Simulation summary

When the reaction Mo(cht)(CO)3 → C10H7MoO3* + H* (by C-H scission, on the surface's metal atoms; Mo(cht)(CO)3 = tricarbonyl(cycloheptatriene)molybdenum) at a full inhibitor layer of ethanol (bound by EtOH → C2H5O* + ½ H2; 6.7 per nm²) on clean TiN(100) (1.78 nm² cell, gas at 10 Pa) is calculated with transition-state theory on rev-vdW-DF2//r2SCAN+rVV10 (remark: not checked against measurements; from a constrained structure, not a true saddle; its electronic state is in doubt; other bonds change too; with estimated vibrations), the log10 of the rate constant of the reaction from the adsorbed state in s⁻¹ (250 °C) is -20.4.
We ran transition-state theory on HSE06-D3(BJ)//r2SCAN+rVV10 on the reaction Ru(tmm)(CO)3 → Ru(tmm)(CO)2* + CO (Ru(tmm)(CO)3 = tricarbonyl(trimethylenemethane)ruthenium) at a full inhibitor layer of aniline (bound by aniline + OH* → C6H6N* + H2O; 3.3 per nm²), less one molecule per cell, on hydroxylated (0001) surface of hexagonal La$_{2}$O$_{3}$ with 10.0 OH groups per nm² (1.20 nm² cell, gas at 10 Pa) (remark: not checked against measurements; the slab has a lower form; the surface has many forms, and lower ones may exist; with estimated vibrations) and found that its log10 of the rate constant of the reaction from the adsorbed state in s⁻¹ (250 °C) is -6.5.
When the reaction Hf(MeCp)2Me2 → Hf(MeCp)Me2* + MeCp* (Hf(MeCp)2Me2 = dimethylbis(methylcyclopentadienyl)hafnium) at a full inhibitor layer of butanethiol (bound by BuSH → C4H9S* + ½ H2; 6.1 per nm²), less one molecule per cell, on clean (110) surface of tungsten (1.48 nm² cell, gas at 10 Pa) is calculated with transition-state theory on rev-vdW-DF2//r2SCAN+rVV10 (remark: not checked against measurements; from a constrained structure, not a true saddle; the inhibitors move aside, over an unknown barrier; the reference layer relaxed to a lower form; with estimated vibrations), the log10 of the rate constant of the reaction from the adsorbed state in s⁻¹ (250 °C) is -50.1.
When the reaction Hf(NEtMe)4 → Hf(NEtMe)3* + NEtMe* (with further changes of bonds; Hf(NEtMe)4 = tetrakis(ethylmethylamido)hafnium) on OH-covered m-HfO$_{2}$($\bar{1}$11) (terminal hydroxyls: 2.3 nm⁻², bridging hydroxyls: 2.3 nm⁻²) (1.31 nm² cell, gas at 10 Pa) is calculated with transition-state theory on ωB97M-V//r2SCAN+rVV10 (remark: r2SCAN+rVV10 missed its lab check on sticking probabilities; crowded by its periodic images; with estimated vibrations), the log10 of the rate constant of the reaction from the adsorbed state in s⁻¹ (250 °C) is 5.2.
When the reaction O-[C5H10F3Si]* + MoCl5 → O-MoCl4* + [C5H10F3Si]Cl at a full inhibitor layer of (dimethylamino)dimethyl(3,3,3-trifluoropropyl)silane (bound by SiMe2(C2H4CF3)(NMe2) + H* → SiC5H10F3* + C2H7N; 1.8 per nm²) on non-crystalline Al$_{2}$O$_{3}$ with 7.2 surface OH groups per square nanometer (1.11 nm² cell, gas at 10 Pa) is calculated with transition-state theory on optB88-vdW//r2SCAN+rVV10 (remark: not checked against measurements; a higher saddle may lie on the way; an unconfirmed saddle; one patch of a glass that a learned potential made; other bonds change too; the slab has a lower form; with estimated vibrations), the log10 of the rate constant of the reaction from the adsorbed state in s⁻¹ (400 °C) is 4.8.
We ran transition-state theory on HSE06-D3(BJ)//r2SCAN+rVV10 on the reaction OH* + Si(nBu)(OH)3 → C4H11O3Si* + H2O (Si(nBu)(OH)3 = butyltrihydroxysilane) on methylated amorphous SiO2 (a model of SiOCH), with 2.8 Si-CH3 and 1.4 OH per nm² (1.45 nm² cell, gas at 10 Pa) (remark: r2SCAN+rVV10 missed its lab check on sticking probabilities; one patch of a glass that a learned potential made; the slab may have a lower form) and found that its log10 of the rate constant of the reaction from the adsorbed state in s⁻¹ (250 °C) is -2.2.
We ran transition-state theory on rev-vdW-DF2//r2SCAN+rVV10 on the reaction Hf(NMe2)4 → Hf(NMe2)3* + NMe2* (Hf(NMe2)4 = tetrakis(dimethylamido)hafnium) at a full inhibitor layer of aniline (bound by aniline → C6H6N* + ½ H2; 3.7 per nm²) on bare Cu(110) (1.08 nm² cell, gas at 10 Pa) (remark: not checked against measurements; an unconfirmed saddle; with estimated vibrations) and found that its log10 of the rate constant of the reaction from the adsorbed state in s⁻¹ (250 °C) is -15.2.
When the reaction TiCl4 → TiCl3* + Cl* at a full inhibitor layer of acetic acid (bound by AcOH → C2H3O2* + ½ H2; 7.6 per nm²), less one molecule per cell, on clean (0001) surface of ruthenium (1.57 nm² cell, gas at 10 Pa) is calculated with transition-state theory on optB88-vdW//r2SCAN+rVV10 (remark: not checked against measurements; an inhibitor lifts off the surface, over an unknown barrier; from a constrained structure, not a true saddle; includes a rearrangement of the surface; the top may be a constrained point on the way into the layer; with estimated vibrations), the log10 of the rate constant of the reaction from the adsorbed state in s⁻¹ (250 °C) is 3.9.
When the reaction O-H* + RuCpEt(CO)2 → O-Ru(C5H5)(CO)2* + C2H6 (RuCpEt(CO)2 = dicarbonyl(cyclopentadienyl)(ethyl)ruthenium) on wurtzite CoO(0001) with 5.7 bridging OH per nm² (a model of native cobalt oxide) (1.40 nm² cell, gas at 10 Pa) is calculated with transition-state theory on optB88-vdW//r2SCAN+rVV10 (remark: r2SCAN+rVV10 missed its lab check on sticking probabilities; this method nearly closes the oxide's gap; with estimated vibrations), the log10 of the rate constant of the reaction from the adsorbed state in s⁻¹ (250 °C) is -2.7.
When the reaction Ru(cymene)(chd) → Ru(chd)* + cymene* (Ru(cymene)(chd) = (1,3-cyclohexadiene)(p-cymene)ruthenium) on bare Mo(110) (1.12 nm² cell, gas at 10 Pa) is calculated with transition-state theory on optB88-vdW//r2SCAN+rVV10 (remark: r2SCAN+rVV10 missed its lab check on sticking probabilities; a higher saddle may lie on the way; crowded by its periodic images; the adsorbed molecule has a nearly broken bond; with estimated vibrations), the log10 of the rate constant of the reaction from the adsorbed state in s⁻¹ (250 °C) is -6.8.
When the reaction Si-H* + Hf(OiPr)4 → Si-Hf(OiPr)3* + iPrOH (Hf(OiPr)4 = tetraisopropoxohafnium) on Si(100) (2×1) reconstructed surface with every dimer atom capped by one H (2.36 nm² cell, gas at 10 Pa) is calculated with transition-state theory on optB88-vdW//r2SCAN+rVV10 (remark: r2SCAN+rVV10 missed its lab check on sticking probabilities; with estimated vibrations), the log10 of the rate constant of the reaction from the adsorbed state in s⁻¹ (250 °C) is 1.7.